DFT results

* Sc3Rh2Au2 (110) surface (I4/mmm): DFT-r2SCAN work function 4.08 eV
* Tl2Sc6Sb3Se6 (0001) surface (P-31m): DFT-r2SCAN work function 3.73 eV
* CsPt5Ga8 (001) surface (P4/mbm): RPBE work function 1.53 eV
* IrPt3Si2 (102) surface (Pmmm): DFT-r2SCAN work function 5.08 eV
* La5ThAlGe5 (230) surface (P21/m): DFT-PBEsol work function 3.31 eV
* IrBe3 (10-10) surface (P63/mmc): DFT-r2SCAN work function 4.63 eV
* CoNi2 (015) surface (Immm): DFT-r2SCAN work function 4.71 eV
* Ta2Sb (001) surface (P4/nmm): DFT-r2SCAN work function 4.53 eV
* Ti2VBC2 (101) surface (Cmcm): DFT-r2SCAN work function 4.33 eV
* Hf2N (10-14) surface (R-3m): DFT-r2SCAN work function 3.48 eV
* CoNi6N (3-2-12) surface (R-3): DFT-r2SCAN work function 4.78 eV
* Ca5Pt3 (001) surface (I4/mcm): DFT-r2SCAN work function 3.14 eV
* BaPdGe (P213), (100) surface: DFT-r2SCAN work function 2.98 eV
* Sc2Ta2W3Re2 (01-12) surface (P-3m1): r²SCAN+rVV10 work function 3.93 eV
* CaGdO2 (10-14) surface (R-3m): DFT-r2SCAN work function 2.91 eV
* Hf2TaC3 (103) surface (Immm): DFT-r2SCAN work function 3.48 eV
* TiRe2 (103) surface (I4/mmm): DFT-r2SCAN work function 4.75 eV
* Zr3Mo2Si3C (10-10) surface (P63/mcm): DFT-r2SCAN work function 4.77 eV
* Sr12Ge3SiO8 (100) surface (I23): DFT-r2SCAN work function 2.15 eV
* LiIr4Al3 (114) surface (I4/mmm): r²SCAN+rVV10 work function 4.87 eV
* Ti3CuSi3 (Cmcm), (001) surface: DFT-r2SCAN work function 4.24 eV
* Zr2InC MAX phase (10-10) surface (P63/mmc): DFT-PBEsol work function 3.78 eV
* Zr9SiAs8 (R-3), (11-26) surface: DFT-r2SCAN work function 3.69 eV
* Y2RuIr3 (R-3m), (10-17) surface: DFT-r2SCAN work function 3.52 eV
* Sr2Pd6Si (10-11) surface (R-3m): DFT-r2SCAN work function 3.61 eV
* Pt3Sn (I4/mmm), (101) surface: DFT-r2SCAN work function 4.88 eV
* La2Pt2In (211) surface (P4/mbm): r²SCAN+rVV10 work function 3.22 eV
* La2Th (001) surface (I4/mmm): r²SCAN+rVV10 work function 2.97 eV
* BeSiB2 (110) surface (I41/amd): DFT-r2SCAN work function 4.14 eV
* W2Cr3Ga (10-13) surface (P-3m1): DFT-r2SCAN work function 4.28 eV
* ordered RhIn0.5Al0.5 (102) surface (P4/mmm): DFT-r2SCAN work function 4.78 eV
* ZrCoGe (210) surface (Pnma): DFT-r2SCAN work function 4.17 eV